DFT-HSE06 run on calcium thiogallate [Fddd], (0 1 1) slab, terminated by S over 3 S, from the bulk band edges finished: ionization energy = 7.7 eV
DFT-HSE06 run on MoMg3O6 [R3], (11-20) slab, terminated by 2 O over O, from the bulk band edges finished: ionization energy = 8.3 eV
DFT-r2SCAN run on VSrHTeO6 [P21/c], (0 0 1) slab, terminated by H over O (out of TeO), O, O, Te (out of TeO) and VO, from the bulk band edges finished: ionization energy = 7.2 eV
DFT-HSE06 run on InYBa2Te5 [Cmc21], (0 1 0) slab, terminated by Te over Te, from the bulk band edges finished: ionization energy = 5.8 eV
DFT-r2SCAN run on PtAsP [P213], (2 1 0) slab, terminated by P over a half-occupied layer of Pt, As, As and As, from the bulk band edges finished: ionization energy = 5.4 eV
DFT-HSE06 run on AuYBaTeSe2 [Cmcm], (0 0 1) slab, terminated by a half-occupied layer of BaAuTe over Se, from the bulk band edges finished: ionization energy = 5.1 eV
DFT-HSE06 run on β-CuNa2P2O7, (1 0 0) slab, terminated by Na over O, from the bulk band edges finished: ionization energy = 6.7 eV
DFT-r2SCAN run on K2Sn2O3 [I213], (110) surface, ending in half a plane of O over O and K2Sn2, from the bulk band edges finished: ionization energy = 3.7 eV
DFT-r2SCAN run on orthorhombic copper niobate, (1 0 0) slab, terminated by a half-occupied layer of Cu over O, from the bulk band edges finished: ionization energy = 6.9 eV
DFT-HSE06 run on ilmenite-type manganese metastannate, (10-14) slab, terminated by O over 2 O, from the bulk band edges finished: ionization energy = 6.9 eV
DFT-r2SCAN run on MgCdSi2As4 [I-4], (001) surface, ending in half a plane of As over CdSi, from the bulk band edges finished: ionization energy = 5.5 eV
DFT-HSE06 run on Bi2AsS2 [C2/m], (100) surface, ending in S over Bi and As, from the bulk band edges finished: ionization energy = 5.3 eV
DFT-r2SCAN run on beta-barium hexafluorozirconate, (1 1 1) slab, terminated by F (out of BaF2) over F, BaF (out of BaF2) and Zr, from the bulk band edges finished: ionization energy = 9.1 eV
DFT-HSE06 run on InCa2LiGe2 [Pnma], (1 0 1) slab, terminated by Li over LiGe, from the bulk band edges finished: ionization energy = 2.9 eV
DFT-HSE06 run on palladium sulfate [C2/c], (1 1 -1) slab, terminated by O over SO, from the bulk band edges finished: ionization energy = 8.4 eV
DFT-HSE06 run on chromium tetraphosphide [C2/c], (1 3 -1) slab, terminated by P over 2 P, from the bulk band edges finished: ionization energy = 5.2 eV